First-principles data

Calculations on wurtz-stannite Li₂CdGeS₄ with r2SCAN+rVV10 yield a bulk modulus of 45 GPa. Calculations on alpha-BaAl₂Ge₂ with r2SCAN+rVV10 yield an elongation of the Wulff polyhedron of 1.03, an equilibrium crystal shape (ECS) flatness of 1.07, an area fraction of the dominant facet family in the Wulff shape of 23 %, a Wulff-shape surface energy Σγ_hkl A_hkl/ΣA_hkl of 0.95 J/m², a formation energy at a particle size of 5 nm of -0.327 eV atom⁻¹ and a sphericity Ψ of the equilibrium particle shape of 0.95. Calculations on Pt1 Si2 in Fm3̄m with DFT (PBEsol) yield a bulk modulus of 167 GPa. Calculations on Al1 Co6 Mn5 in Cmmm with r2SCAN meta-GGA yield a magnetic moment of 1.67 Bohr magnetons per atom. Calculations on Cl4 Ga1 Nd1 (112) in I4₁/amd with r2SCAN+rVV10 yield a surface energy per unit area of 0.20 J/m². Calculations on Au3 Cu1 Pa2 in Fmmm with DFT (PBEsol) yield a magnetic moment of 0.00 Bohr magnetons per atom. Calculations on cupric sulfate in P1̄ with r2SCAN+U+rVV10 yield a mass density of 3.76 g/cc and an energy relative to competing phases of 125 meV atom⁻¹. Experimentally, CuSO4 (chalcocyanite, Pnma) has a density of 3.89 g/cm³ (calculated from the cell, X-ray cell). Calculations on Ga5 Ni6 Zn1 in P6̄m2 with r2SCAN meta-GGA yield a mass density of 7.65 g/cc, an energy relative to competing phases of 31 meV atom⁻¹, a cohesive energy per atom of 3.98 eV atom⁻¹ and a DOS at EF of 0.38 per eV per atom. Calculations on Al3 Co1 O6 in Ia3̄ with HSE06 hybrid DFT yield a calculated minimum direct energy gap of 4.39 eV. With r2SCAN+U+rVV10, we obtain for lanthanum copper oxide in Cmce a calculated E_gap of 1.71 eV. Calculations on Ag1 In1 S2 Se2 Zr1 (001) in Imma with r2SCAN meta-GGA yield a VBM depth below vacuum of 5.66 eV. Calculations on cadmium tin diphosphide in R3m with r2SCAN+rVV10 yield a shear elastic modulus of 25 GPa and an E-modulus of 66 GPa. Calculations on Bi1 Ta2 in P4/nmm with r2SCAN meta-GGA yield a mass density of 13.75 g/cc, an energy relative to competing phases of 25 meV atom⁻¹, a cohesive energy per atom of 6.05 eV atom⁻¹ and a DOS at EF of 0.47 per eV per atom. With r2SCAN+rVV10, we obtain for Sm6MoO12 in R-3 (remark: 4f moments left out) a magnetic moment of 0.00 Bohr magnetons per atom. With r2SCAN meta-GGA, we obtain for Mn3FeOs4 in P4/mmm a magnetic moment of 0.04 Bohr magnetons per atom. Calculations on N2 O3 Y4 (130) in Cmcm with r2SCAN meta-GGA yield a surface energy per unit area of 1.17 J/m².